| formula | case | theory | remark | result |
|---|---|---|---|---|
| free-standing (010) slab of monoclinic (P21/c) Hf₀.₅Zr₀.₅O₂ with 6 cation layers | Hf and Zr in alternate planes, with 2 × (O replaced by 2 F) on each face per 27 Å² cell | HSE06 on r²SCAN+rVV10 geometries | not checked against measurements; the k-mesh can miss a band edge | electron affinity (from the bulk band edge, face with the higher vacuum level) 4.54 eV; electron affinity (from the bulk band edge, face with the lower vacuum level) 3.63 eV |
| reaction Hf(N(CH3)2)2(NH2)(Cp)* → Hf(N(CH3)2)(NH2)(Cp)* + N(CH3)2* on Hf/N-terminated HfN(100) | - | optB88-vdW//rev-vdW-DF2 | the same calculation in rev-vdW-DF2 missed its lab check | activation barrier from the adsorbed reactant 0.55 eV |